First-principles data

| crystal | space group | system | theory | work function [eV] |
|---|---|---|---|---|
| TiSi2-type RuAl₂ (100) surface | - | d_slab = 5.9 Å | HSE | 4.42 |
| AuSnSb2 | Cmmm | (100) surface, 11.8 Å film | r²SCAN | 4.13 |